Computed values

Q: What does r²SCAN give for antiperovskite AlDy₃C?
A: The one-dimensional rms displacement of Dy atoms at 298 K is 0.092 Å, the one-dimensional rms displacement of Al atoms at 298 K is 0.096 Å and the one-dimensional rms displacement of C atoms at 298 K is 0.074 Å.

Task: estimate the r²SCAN result for AgScP2O7 (P21/c).
Answer: one-dimensional rms displacement of Ag atoms at 298 K 0.181 Å, one-dimensional rms displacement of Sc atoms at 298 K 0.075 Å, one-dimensional rms displacement of P atoms at 298 K 0.076 Å and one-dimensional rms displacement of O atoms at 298 K 0.105 Å